[r²SCAN] BaSrScNbO₆ (#8), -0.5% biaxial strain parallel to (001): maximum first-shell Sr–neighbour separation r_max = 3.155 Å, relative change in the (001) interplanar spacing = 0.345 %